First-principles data

SrSnTeO6 (P312) was studied in r²SCAN with HSE06 band edges (remark: only lower bounds), where its p-type pinning level above the valence band edge equals 1.77 eV and its EC − EF at the n-type dopability limit equals -0.04 eV.